Calculated properties

TiAgAl2 (I-4m2)
functional: DFT-PBEsol
elastic Debye temperature: 413.9 K

copper molybdate-III (0 0 1) (P-1), 5.8 Å thin film
functional: DFT-HSE06
remark: not the ground state
mean distance to the nearest neighbour: 1.821 Å
distance between the film's outermost nuclei: 4.201 Å
shortest distance between two atoms: 1.738 Å

Ba6MoW3O18 (R3)
functional: PET-OMAD-S (machine-learned potential)
bulk modulus: 74 GPa

Ag2CuAsO4 (P1), Cd_Cu defect, 20% Cd doping
functional: DFT-HSE06
computed widest gap near the Fermi level: 0.818 eV
computed gap between filled and empty levels: 0.000 eV

Zn6S4SeTe (Cm), Vac_S× defect (site 3 of 4), 36-atom host supercell, chemical potentials taken from the elemental phases
functional: DFT-HSE06
formation energy: 3.78 eV

NbV3Te8 (R-3m)
functional: r²SCAN+D3(BJ)
density of states within about 0.4 eV of the Fermi level: 0.590 states/eV per atom
spin polarisation near the Fermi level: 48.18 %
largest spin moment on one atom: 1.692 μB

Mg2AgAuIn2Te6 (P1)
functional: MACE-MPA-0+D3(BJ) (machine-learned potential)
volume: 33.1 Å³ per atom

α-arsenic telluride (C2/m), vanadium at the tellurium position (site 1 of 3), 5.56% V doping
functional: rVV10
lattice constant a: 13.51 Å
lattice constant b: 4.149 Å
lattice constant c: 10.60 Å
mean distance from the doped site to its 3 nearest neighbours: 2.705 Å
change in volume per atom: -3.772 %

In5GaAs2Sb4 (P1), Vac_Sb× defect (site 2 of 4), 36-atom host supercell, chemical potentials taken from the elemental phases
functional: DFT (LDA)
remark: doubtful
formation energy: 2.14 eV

TiCoAl (I4mm), neutral Co vacancy, 27-atom cell
functional: BLYP
density of states within about 0.4 eV of the Fermi level: 0.959 states/eV per atom

glaserite-type K3YV2O8, Cl_O defect (2-fold site), 12.5% Cl doping
functional: mBJ
computed widest gap near the Fermi level: 2.753 eV
computed gap between filled and empty levels: 0.000 eV

beta1-trinickel silicide, Mg_Si defect, substitution level 1/8
functional: PET-OMat-S (machine-learned potential)
substitution energy: 1.41 eV

Sc3NiZn2 (Cmmm)
functional: DFT-r2SCAN
formation energy: -0.44 eV per atom

HfTi2AlN (Cmcm)
functional: DFT-PBEsol
density of states within about 0.4 eV of the Fermi level: 0.566 states/eV per atom

ZrTe2 (zirconium ditelluride) (P6_3mc)
functional: rev-vdW-DF2
density of states within about 0.4 eV of the Fermi level: 0.327 states/eV per atom

ScMnNi3Cu3 (R3)
functional: DFT-r2SCAN
density of states within about 0.4 eV of the Fermi level: 0.537 states/eV per atom
spin polarisation near the Fermi level: -10.99 %
largest spin moment on one atom: 3.930 μB
energy of mixing from Sc2Ni3Cu3 and Mn2Ni3Cu3 in the R32 structure: 8.639 meV/atom

AgSn4Se5 (1 1 0) (I4/m), 19.6 Å thin film
functional: r²SCAN+SOC
work function: 4.67 eV

Mn3Fe2Co, (010) surface slab, ≈8-Å-thick layer with the outermost Mn substituted by Pt, indices in the ordered crystal's lattice basis
functional: DFT-HSE06
density of states within about 0.2 eV of the Fermi level: 0.340 states/eV per atom
spin polarisation near the Fermi level: -29.51 %
largest spin moment on one atom: 3.854 μB

Ti3NiS6 (P-31c), Sn_Ni defect, substitution level 1/4
functional: DFT (LDA)
remark: doubtful: it includes the strain energy of another functional's geometry
substitution energy: 0.60 eV

Hf2S3 (0 1 0) (C2/m), 5.3 Å thin film
functional: DFT-r2SCAN
work function: 4.30 eV

V2Ti2MoC5 (R3m), Ti_V× defect (site 2 of 2), supercell of 40 atoms
functional: DFT-PBEsol
remark: doubtful: the cells may differ in a second way, such as a distortion that only some of them made, so their differences needn't come from the stated change
density of states within about 0.4 eV of the Fermi level: 0.382 states/eV per atom

CaZrIr2Al (1 0 0) (I-4m2), 8.4 Å thin film
functional: DFT-HSE06
work function: 3.50 eV

Hf3ZrBi2As2 (11-20) (P3m1), 5.9 Å thin film
functional: DFT-PBEsol
surface energy: 1.50 J/m²

In8MgSe7 (Cm), middle pair
functional: DFT (LDA)
remark: doubtful: it includes the strain energy of another functional's geometry
interaction energy of the pair (negative for attraction): -0.292 eV

In2PbF4, Vac_Pb× defect in a sheet, supercell of 28 atoms
functional: r²SCAN+rVV10
remark: doubtful
net spin moment of the cell: 2 μB
largest spin moment on one atom: 0.165 μB

Pt3Al (I4/mcm), Li substituting for Al, 25% Li
functional: r²SCAN+SOC
density of states within about 0.4 eV of the Fermi level: 0.641 states/eV per atom

Mg2AgGeTe4 (I-42m), Vac_Ag× defect, supercell of 32 atoms
functional: DFT-HSE06
density of states within about 0.4 eV of the Fermi level: 0.209 states/eV per atom

Ga2GeS (1 1 0) (I-42d), 15.8 Å thin film
functional: DFT-r2SCAN
ionization potential: 5.14 eV

Pt6Ir4AlCo (Amm2)
functional: DFT-PBEsol
remark: not the ground state
volume: 14.2 Å³ per atom

1T-tantalum disulfide (P-3m1), O_S defect, 5.56% O doping
functional: r²SCAN+D3(BJ)
remark: doubtful: the cells may differ in a second way, such as a distortion that only some of them made, so their differences needn't come from the stated change
density of states within about 0.4 eV of the Fermi level: 0.377 states/eV per atom

MnFeCo3Ni3 (C2/m)
functional: DFT-PBEsol
formation energy: -0.01 eV per atom

Y2Au2In (P4/mbm), neutral Y vacancy, 30-atom cell, from the pure elements
functional: DFT-r2SCAN
formation energy: 3.19 eV